DFT results

As₂GaNa₂ [C2/m, monoclinic]
functional: r2SCAN meta-GGA
optical dielectric constant (real part, 633 nm): 11
imaginary part of the dielectric function at 633 nm: 4.2

GaAl2C [R-3m]
functional: r2SCAN meta-GGA
formation energy from the elements: -0.02 eV atom⁻¹

Ga₃Ir₄TaY₂ [P-4m2, tetragonal]
functional: r2SCAN meta-GGA
wavelength at the reflectance minimum: 390 nm
reflectance at the dip: 42 %

InSe₃Y [R3m, rhombohedral]
functional: r2SCAN+rVV10
electric field gradient V_zz at Y: 1.72 ×10²¹ V/m²
EFG asymmetry parameter η at the Y site: 0.00
electric field gradient V_zz at In: -4.71 ×10²¹ V/m²
EFG asymmetry parameter η at the In site: 0.00
magnitude of C_Q(In): 88.0 MHz
highest ν_NQR(In): 14.7 MHz

Li₅Ni₅O₁₂Sn₂ [C2, monoclinic]
functional: r2SCAN+U
formation energy from the elements: -1.72 eV atom⁻¹

As₅Fe₁₂ [R32, rhombohedral]
functional: r2SCAN meta-GGA
saturation magnetic polarisation J_s: 1.51 T
degree of spin polarisation at the Fermi energy: -39 %

GeS₆Ta₃ [P6₃/mcm, hexagonal]
functional: r2SCAN meta-GGA
density of electronic states at ε_F: 0.25 per eV per atom

Cu2ScS3 [Cmmm]
functional: r2SCAN meta-GGA
formation energy from the elements: -0.99 eV atom⁻¹

Ge₃LaRu [I4mm, tetragonal]
functional: r2SCAN meta-GGA
bandwidth of hyperbolic dispersion: 0.00 eV
mean imaginary part of the interband dielectric function from 800 to 2500 nm: 26

S₂W [P-6m2, hexagonal]
functional: r2SCAN+SOC
valence-band spin-splitting energy: 0.00 meV
conduction-electron spin splitting: 220 meV

Ca₂O₄Si [P2₁/c, monoclinic]
functional: r2SCAN meta-GGA
density of states effective mass for electrons: 0.49 m₀
effective conduction band density of states (300 K): 8.7e+18 cm⁻³
ΔE to next CB: 1.02 eV
hole effective mass: 13 m₀
density-of-states mass m_d* for holes: 20 m₀
300 K effective density of valence-band states N_V: 2.3e+21 cm⁻³

CaMg₂Pt [Cmcm, orthorhombic]
functional: r2SCAN meta-GGA
nearest-neighbour Mg–Pt distance: 2.74 angstrom
nearest-neighbour Ca–Pt distance: 3.04 angstrom

Ba2AgAu [P21/m]
functional: r2SCAN meta-GGA
plasma energy: 2.63 eV
rms Fermi velocity ⟨v_F²⟩^(1/2): 3.91 ×10⁵ m/s
ρ·λ: 29.5 ×10⁻¹⁶ Ω m²
minimum plasma energy ħω_p: 2.33 eV
plasma frequency along the direction where it is highest: 2.97 eV
resistivity–mean free path product along the best axis: 24.1 ×10⁻¹⁶ Ω m²

K3CaMg2F9 [P-3m1]
functional: r2SCAN meta-GGA
density of states effective mass for electrons: 0.54 m₀
effective conduction band density of states (300 K): 9.9e+18 cm⁻³
ΔE to next CB: 2.07 eV
hole effective mass: 4.6 m₀
density-of-states mass m_d* for holes: 15 m₀
300 K effective density of valence-band states N_V: 1.5e+21 cm⁻³

O₂₄P₆SbV₃ [P1, triclinic]
functional: r2SCAN meta-GGA
E_hull: 9 meV atom⁻¹
E_coh: 5.41 eV atom⁻¹
crystal density: 3.22 g cm⁻³
formation enthalpy with spin-orbit coupling: -2.321 eV atom⁻¹

Fe₁₀Ge₁₀Tm₉ [Immm, orthorhombic]
functional: r2SCAN meta-GGA
total moment (4f moments not included): 0.00 μB per formula unit

In₂Pt [C2/m, monoclinic]
functional: r2SCAN meta-GGA
imaginary part of the interband dielectric function at 3 eV: 14
imaginary part of the interband dielectric function at 5 eV: 6.8

NbAu8Al2 [C2/m]
functional: r2SCAN meta-GGA
unscreened Drude plasma frequency ħω_p: 4.44 eV
minimum unscreened plasma energy over polarizations: 3.65 eV
localised surface plasmon Q factor (−ε_1/ε_2) for 633 nm light: 0.34
percentage of solar radiation absorbed by an opaque slab: 33 %
visible light transmission (VLT) through a 10 nm film: 20 %
bandwidth of hyperbolic dispersion: 0.00 eV

AgAuSn [R-3m, rhombohedral]
functional: r2SCAN meta-GGA
abs. cross section per particle volume (small sphere in water, 400–700 nm): 17 μm²/μm³
abs. cross section per particle volume (small sphere in water, 700–1350 nm): 4.3 μm²/μm³

CrMoO₆Ta [C2/c, monoclinic]
functional: HSE06 hybrid DFT
max abs(m) in Cr atomic spheres: 2.46 μ_B
max abs(m) in Mo atomic spheres: 1.16 μ_B

Ag₉BaZn₃ [C2/m, monoclinic]
functional: r2SCAN meta-GGA
bulk modulus B: 77 GPa

Cl₂Se₂Y [C2/m, monoclinic]
functional: r2SCAN+rVV10
in-plane electron mass: 1.2 m₀
density of states effective mass for electrons: 3.4 m₀
effective conduction band density of states (300 K): 1.5e+20 cm⁻³
ΔE to next CB: 1.16 eV
hole effective mass: 3.3 m₀
in-plane hole effective mass: 3.8 m₀

BaSrSi4O4N4 [P1]
functional: r2SCAN shifted to the HSE06 gap
refractive index at 589 nm for light polarized at 26° to a: 1.81
refractive index at 589 nm in a direction 39° from the b axis: 1.84
refractive index (589 nm, 45° from c): 1.84

Dy₆Mn₂₃ [Fm-3m, cubic]
functional: r2SCAN meta-GGA
orbital-resolved DOS at E_F for Dy 5d (eV⁻¹ per Dy atom): 0.54
orbital-resolved DOS at E_F for Mn 3d (eV⁻¹ per Mn atom): 0.25